hybrid DFT (HSE06) gives Sc2Se in #62 a calculated electronic band gap of 0.0 eV.
HISS+SOC predicts that Ru3FeY2As2P2 in #5 has a calculated electronic band gap of 0.0 eV.
hybrid DFT (HSE06) predicts that the (10-10) surface plane of PtZrSi in #186 (3.6 Å film) has a calculated electronic band gap of 0.0 eV.
HSE03 predicts that Y3Al2S6 in C2/m has a calculated electronic band gap of 0.0 eV.
In experiments on IrV3 (A15, Pm-3n), the band gap is 0 eV (a metal, no gap). hybrid DFT (HSE06) gives IrV3 in #225 a calculated electronic band gap of 0.0 eV.
DFT (r2SCAN) gives Ru4Y2BCP2 in #12 a calculated electronic band gap of 0.0 eV.
SOGGA11-X gives Mg2Zn4S5Se in P1 a calculated electronic band gap of 5.5 eV.
WC gives the (100) surface of Ti3Ge in Cmcm (9.0 Å film) a calculated electronic band gap of 0.0 eV.